- β-phase ZrF4(100) with a single added ZrF4 unit, reaction Zr(acnac)2* + F* + Hacnac(g) → Zr(acnac)3* + HF(g) (acnac = 4-iminopent-2-en-2-olate) at the added Zr atom (originally bonded to 6 F), 1.54 nm² surface cell: rev-vdW-DF2//r2SCAN+rVV10 (remark: not checked against measurements; a state may be metastable) reaction energy of the ligand uptake step 0.39 eV
- MgF2 surface with (110) orientation, reaction Mg* + THF(g) → Mg(THF)* at a top Mg atom (originally bonded to 5 F), 1.58 nm² surface cell: HSE06-D3(BJ)//r2SCAN+rVV10 (remark: not checked against measurements) reaction energy of the ligand uptake step -1.39 eV
- CuBr surface with (110) orientation, reaction Cu* + CO(g) → Cu(CO)* at a top Cu atom (originally bonded to 3 Br), 1.78 nm² surface cell: ωB97M-V//r2SCAN+rVV10 (remark: not checked against measurements; the whole slab distorted, so it may not be the real surface) reaction energy of the ligand uptake step -0.62 eV
- fluorinated MgO(111), with 13.1 F per nm², reaction Mg* + F* + Al(CH3)3(g) → Mg(CH3)* + AlF(CH3)2(g) at a top Mg atom (originally bonded to 3 O and 3 F), 1.22 nm² surface cell: ωB97M-V//r2SCAN+rVV10 (remark: not checked against measurements) reaction energy of the ligand uptake step 0.97 eV